Computed values

formula, symmetry, method, result
Pu3Al, Pm-3m, r2SCAN, elastic stiffness constant C11 101 GPa; elastic stiffness constant C12 39.4 GPa; elastic stiffness constant C44 46.8 GPa
TlAcI4, C2/m, r2SCAN+rVV10, m_e* along b 0.41 mₑ; electron effective mass along a 0.84 mₑ; effective electron mass along c* 28 mₑ
MnFe2SnN, P4/mmm, r2SCAN, main component V_zz of the EFG tensor at Mn -2.86 ×10²¹ V/m²; quadrupole asymmetry parameter for manganese 0.00; magnitude of C_Q(Mn) 22.8 MHz; highest Mn NQR frequency 6.85 MHz; main component V_zz of the EFG tensor at Fe 3.74 ×10²¹ V/m²; quadrupole asymmetry parameter for iron 0.53
SrAg2CoF8, P1, r2SCAN+U, shortest Co–F distance 1.88 Å; shortest Ag–F distance 2.02 Å; shortest Sr–F distance 2.43 Å
Nb3SiC, Cmcm, r2SCAN, DOS(E_F) 0.44 per eV per atom
Mg2Ir2Ga, P4/mbm, r2SCAN, shortest Ir–Ga distance 2.44 Å; shortest Mg–Ir distance 2.72 Å
TlPdBr3, C2/c, r2SCAN + spin-orbit coupling, SOC-induced valence-band spin splitting 0.00 meV; spin-splitting coefficient α_VB 0.00 eV Å; spin splitting of the conduction band 0.00 meV; conduction-band spin-splitting coefficient α 0.00 eV Å
LaAgSb2, P4/nmm, r2SCAN+rVV10, imaginary part of the interband dielectric function at 0.5 eV 19; imaginary part of the interband dielectric function at 0.75 eV 15; imaginary part of the interband dielectric function at 1 eV 11; imaginary part of the interband dielectric function at 1.25 eV 9.6; imaginary part of the interband dielectric function at 1.5 eV 12; imaginary part of the interband dielectric function at 2 eV 13
C11H11ClN2O2S, P-1, r2SCAN+rVV10, elastic stiffness constant C24 1.1 GPa; elastic stiffness constant C25 -1.6 GPa; elastic stiffness constant C26 5.2 GPa; elastic stiffness constant C34 1.5 GPa; elastic stiffness constant C35 -1.2 GPa; elastic stiffness constant C36 1.3 GPa
K2NaInCl6, P21/c, r2SCAN+rVV10, hole mass 2° off the c-axis 6.4 mₑ; effective hole mass parallel to b 16 mₑ; hole effective mass m_h* at 2° from the (100) normal 17 mₑ
Ti4Mn5Al, P4/mmm, r2SCAN, Al magnetic moment -0.13 μB
C11H11N5O4, P-1, r2SCAN+rVV10, electron effective mass for density of states calculations 11 mₑ; effective density of states in the conduction band at 300 K 8.7e+20 cm^-3; gap to the next-higher conduction band 0.00 eV; m_h* 3.5 mₑ; hole density-of-states effective mass 4.5 mₑ; N_v at 300 K 2.4e+20 cm^-3